When a (11-20) slab of Al2GaP2As (space group P3m1, #156) (7.9 Å thick) is calculated with PET-OMat-S+D3(BJ) (machine-learned potential), the surface energy per unit area is 1.02 J m-2.
We ran optB86b-vdW on the (110) surface of Mo (space group Im-3m) (20.1 Å film) (remark: doubtful: it includes the strain energy of another functional's geometry) and found that its surface energy per unit area is 3.24 J m-2. In experiments on Mo (Im-3m), the mean surface energy is 1.96 J/m² (solid at melting point).
When a (100) slab of ordered Sc0.8In0.2N (space group C2/m, #12) (4.6 Å thick) is calculated with PBE (remark: doubtful: it includes the strain energy of another functional's geometry), the surface energy per unit area is 3.35 J m-2.
When a (001) slab of periclase (MgO) (8.5 Å thick) is calculated with PBE+D4 (remark: doubtful: it includes the strain energy of another functional's geometry), the surface energy per unit area is 1.15 J m-2. When it is measured, the surface energy is 1.2 J/m² (rock-salt, (001) face).
We ran PBE+D3 on the (100) surface of Ga2AlP3 (space group I-4m2) (5.8 Å film) (remark: doubtful: it includes the strain energy of another functional's geometry) and found that its surface energy per unit area is 1.07 J m-2.
When the (100) surface of CrTaO4 (space group Cmmm) (13.0 Å film) is calculated with PET-OMat-S (machine-learned potential), the surface energy per unit area is 1.82 J m-2.
We ran PET-OMAD-S (machine-learned potential) on a (010) slab of ordered AlP0.4As0.6 (space group Cm, #8) (4.0 Å thick) and found that its surface energy per unit area is 0.74 J m-2.
We ran PBEsol on a (010) slab of Bi3SbSeTe5 (space group Cm, #8) (4.3 Å thick) and found that its surface energy per unit area is 0.29 J m-2.
We ran MACE-MPA-0 (machine-learned potential) on a (110) slab of NaAgO (space group F-43m, #216) (9.9 Å thick) and found that its surface energy per unit area is 0.24 J m-2.
We ran LDA on a (110) slab of RuTi (space group Pm-3m, #221) (8.6 Å thick) and found that its surface energy per unit area is 2.99 J m-2.
When a (11-20) slab of NaSbTe2 (space group P3m1, #156) (15.6 Å thick) is calculated with r2SCAN (remark: doubtful: it includes the strain energy of another functional's geometry), the surface energy per unit area is 0.00 J m-2.
We ran PBEsol on the (010) surface of TiGeO4 (space group Cmmm) (12.9 Å film) and found that its surface energy per unit area is 0.93 J m-2.
We ran LDA on a (010) slab of TiNiS2 (space group Imm2, #44) (5.6 Å thick) (remark: doubtful: it includes the strain energy of another functional's geometry) and found that its surface energy per unit area is 2.13 J m-2.
When a (100) slab of PdNiGeSi (space group Pmn21, #31) (5.1 Å thick) is calculated with PBE (remark: doubtful: it includes the strain energy of another functional's geometry), the surface energy per unit area is 1.34 J m-2.
When a (11-20) slab of TlSbPBr (space group R3m, #160) (7.9 Å thick) is calculated with PBE (remark: doubtful: it includes the strain energy of another functional's geometry), the surface energy per unit area is 0.05 J m-2.
When a (101) slab of CuAu-type NaBi (8.5 Å thick) is calculated with r2SCAN+rVV10 (remark: doubtful: it includes the strain energy of another functional's geometry), the surface energy per unit area is 0.42 J m-2.